Simulation summary

According to r²SCAN, cubic AlCoMnNb (F4̄3m) has a calculated direct band gap of 0.44 eV.